Calculated properties

| crystal | space group | method | result |
|---|---|---|---|
| Sr2TiReO6 | Fm-3m | r2SCAN+U | modulus of rigidity (G) 105 GPa; tensile modulus 266 GPa |
| PuCuHg | P4/mmm | r²SCAN | mass density 13.69 g/cm^3; decomposition energy (negative if stable) 185 meV/atom; E_coh per atom 2.60 eV atom⁻¹; DOS(E_F) 1.29 per eV per atom |
| K2MnV2O7 | P-421m | r2SCAN+U | magnetization M 0.00 μ_B/atom |
| GaTiSbO6 | P-42_1m | r2SCANh | average volume per atom 10.6 Å3/atom |